Calculations on monoclinic InScSe3 (P2/m, no. 10) with BLYP (remark: doubtful: it includes the strain energy of another functional's geometry) yield a formation energy per atom of -0.99 eV per atom.

Calculations on Ca2BiSbO6 (R-3) with PBEsol yield an electron effective mass of 0.60 m₀.

With HSE06, we obtain for tetragonal Hg2PoTe (P4/mmm, no. 123) (+3% [110] uniaxial strain, lateral dimensions fixed) a calculated band gap E_g of 0.00 eV.

Calculations on Rh2NiCuAl4 (Amm2) with HSE06 yield a formation energy per atom of -0.89 eV per atom.

With r2SCAN, we obtain for hexagonal AuMgSb (P6_3/mmc, no. 194) a density of states within about 0.2 eV of the Fermi energy of 0.203 states/eV per atom.

With r2SCAN+D3(BJ), we obtain for MgSiO3 (P21/c) (+3% biaxial strain in the (100) plane) an electron effective mass of 0.44 m₀.

With LDA, we obtain for Ga2Ti2O7 (C2/m) an electron effective mass of 1.27 m₀.

With mTASK, we obtain for γ-CsPbI3 (Pnma) (+1.5% biaxial strain in the (001) plane) a calculated band gap E_g of 3.99 eV.